Computed values

clean TiN(100) after substituting O for N at 5.6 nm⁻², recoil ejection of TiO2 from the surface, outward-normal kick to the whole TiO2 group incl. shared ligands, 3 Ti-N and 8 O-Ti bonds to the surface, Ti 0.27 Å below the highest atom, 0.71 nm² cell, 0 K, one trajectory, 17.42 eV recoil | r2SCAN molecular dynamics | local moment μ(TiO2) (within atomic spheres, t = 8.35 fs): 0.00 Bohr magnetons | local moment μ(TiO2) (within atomic spheres, t = 17.23 fs): 0.98 Bohr magnetons | local moment μ(TiO2) (within atomic spheres, t = 26.5 fs): 1.05 Bohr magnetons | local moment μ(TiO2) (within atomic spheres, t = 36.37 fs): 0.83 Bohr magnetons | local moment μ(TiO2) (within atomic spheres, t = 50.58 fs): 0.31 Bohr magnetons | local moment μ(TiO2) (within atomic spheres, t = 63.08 fs): 0.68 Bohr magnetons